| formula | space group | system | functional | remark | result | experimental value |
|---|---|---|---|---|---|---|
| A15 Nb3Pt | Pm-3n | -1% biaxial strain in the (110) plane | PBEsol | - | N(E) within ~0.2 eV of E<sub>F</sub> 1.238 states/eV per atom; E<sub>strain</sub> 3.561 meV per atom; avg. in-plane stress (+ = tension) -3.534 GPa | - |
| HgF | Fm-3m, #225 | - | r2SCAN+D4 | - | N(E) within ~0.2 eV of E<sub>F</sub> 0.429 states/eV per atom; average electron speed at the Fermi level 5.867 10⁵ m/s | - |
| FeCo<sub>3</sub>Al<sub>2</sub> | P4/mmm, #123 | +1% uniaxial strain along [001], other dimensions held | WC | - | N(E) within ~0.2 eV of E<sub>F</sub> 0.366 states/eV per atom; spin polarization near the Fermi level 31.26 %; largest on-site spin moment 2.780 Bohr magnetons; MAE (positive for easy axis) 0.037 meV per atom; magneto-crystalline anisotropy energy (MAE) per volume (positive values favour an easy axis) 0.514 MJ/m³; orbital moment m<sub>orb</sub> of the most strongly magnetic element 0.066 Bohr magnetons | - |
| Fe<sub>3</sub>Sn<sub>2</sub> | R-3m, #166 | +3% uniaxial strain along [0001] | r²SCAN | - | N(E) within ~0.2 eV of E<sub>F</sub> 0.537 states/eV per atom; spin polarization near the Fermi level -21.84 %; largest on-site spin moment 2.516 Bohr magnetons | unstrained Fe3Sn2 (rhombohedral, R-3m): ordered moment = 2.02 μB (for Fe, 4.2 K) |
| Mg<sub>2</sub>Ni<sub>3</sub>Si Laves phase | - | -1% uniaxial strain along [0001] | TM | - | N(E) within ~0.2 eV of E<sub>F</sub> 0.384 states/eV per atom; E<sub>strain</sub> 1.076 meV per atom; uniaxial stress (tension positive) -2.511 GPa | - |
| NiPtCuAl<sub>3</sub> | Pmm2, #25 | - | PBEsol+SOC | - | N(E) within ~0.2 eV of E<sub>F</sub> 0.436 states/eV per atom | - |
| Bi<sub>2</sub>GeN | P6<sub>3</sub>/mmc, #194 | - | OFR2 | - | N(E) within ~0.2 eV of E<sub>F</sub> 0.399 states/eV per atom | - |
| WAs<sub>2</sub> | C2/m, #12 | - | PBEsol | - | N(E) within ~0.2 eV of E<sub>F</sub> 0.391 states/eV per atom | - |
| CaPtN | P4<sub>2</sub>/mmc, #131 | on the lattice of BaPtN | r2SCAN-L | - | N(E) within ~0.2 eV of E<sub>F</sub> 0.336 states/eV per atom | - |
| Fe<sub>2</sub>Pd | P-3m1, #164 | - | WC | - | N(E) within ~0.2 eV of E<sub>F</sub> 1.146 states/eV per atom; spin polarization near the Fermi level -77.98 %; largest on-site spin moment 2.878 Bohr magnetons | - |
| Hf<sub>2</sub>ZrS<sub>4</sub>Te<sub>2</sub> | P3m1, #156 | - | LDA | - | N(E) within ~0.2 eV of E<sub>F</sub> 0.250 states/eV per atom | - |
| Ag3Pd5 | C2/m | C2/m order with 54% unlike pairs | rev-vdW-DF2 | doubtful: the average over energy may be far from the value at the Fermi level itself, and can even change the other way | N(E) within ~0.2 eV of E<sub>F</sub> 0.903 states/eV per atom | - |
| MgScPt<sub>4</sub>Ga<sub>2</sub> | Amm2, #38 | - | LAK | - | N(E) within ~0.2 eV of E<sub>F</sub> 0.315 states/eV per atom | - |
| Ta<sub>6</sub>FeP<sub>2</sub> | P-62m, #189 | - | HSE06 | - | N(E) within ~0.2 eV of E<sub>F</sub> 0.560 states/eV per atom; G<sub>H</sub> 106.5 GPa; Young's modulus (Voigt–Reuss–Hill average) 278.5 GPa; single-crystal elastic constant C11 395.3 GPa; single-crystal elastic constant C12 174.0 GPa; single-crystal elastic constant C13 170.2 GPa | - |
| Pd<sub>3</sub>Fe<sub>7</sub> | C2/m, #12 | - | PBEsol | - | N(E) within ~0.2 eV of E<sub>F</sub> 0.915 states/eV per atom; spin polarization near the Fermi level -63.41 %; largest on-site spin moment 2.749 Bohr magnetons | - |
| Ti<sub>4</sub>GaC<sub>2</sub>Se | P-6m2, #187 | - | HSE06 | - | N(E) within ~0.2 eV of E<sub>F</sub> 0.190 states/eV per atom | - |
| AgCu | P2<sub>1</sub>/m, #11 | -1.5% uniaxial strain along [001] | TM | - | N(E) within ~0.2 eV of E<sub>F</sub> 0.320 states/eV per atom | - |
| Ni<sub>8</sub>Al | I4/mmm, #139 | - | PBEsol | - | N(E) within ~0.2 eV of E<sub>F</sub> 1.345 states/eV per atom; spin polarization near the Fermi level -55.62 %; G<sub>H</sub> 100.3 GPa; Young's modulus (Voigt–Reuss–Hill average) 261.1 GPa; single-crystal elastic constant C11 385.0 GPa; single-crystal elastic constant C12 92.71 GPa | - |
| La<sub>3</sub>Se<sub>4</sub> | R-3m, #166 | - | r2SCAN+rVV10 | - | N(E) within ~0.2 eV of E<sub>F</sub> 0.320 states/eV per atom; G<sub>H</sub> 13.58 GPa; Young's modulus (Voigt–Reuss–Hill average) 35.86 GPa; single-crystal elastic constant C11 76.91 GPa; single-crystal elastic constant C12 26.08 GPa; single-crystal elastic constant C13 19.24 GPa | - |
| YAg4In | Cmmm | - | LDA | - | N(E) within ~0.2 eV of E<sub>F</sub> 0.463 states/eV per atom | - |
| V<sub>8</sub>Ge | I4/mmm, #139 | on the lattice of Mn8Ge | HSE06 | - | N(E) within ~0.2 eV of E<sub>F</sub> 0.745 states/eV per atom | - |
| Mo<sub>3</sub>Ag | Pm-3n, #223 | - | r²SCAN | - | N(E) within ~0.2 eV of E<sub>F</sub> 0.752 states/eV per atom | - |
| CuAl2-type Cr<sub>2</sub>B | - | - | r2SCAN-L | - | N(E) within ~0.2 eV of E<sub>F</sub> 0.832 states/eV per atom | - |
| SrMoF<sub>6</sub> | Fm-3m, #225 | - | PBEsol | - | N(E) within ~0.2 eV of E<sub>F</sub> 0.960 states/eV per atom; spin polarization near the Fermi level 100 %; G<sub>H</sub> 18.57 GPa; Young's modulus (Voigt–Reuss–Hill average) 49.82 GPa; single-crystal elastic constant C11 137.1 GPa; single-crystal elastic constant C12 10.07 GPa | - |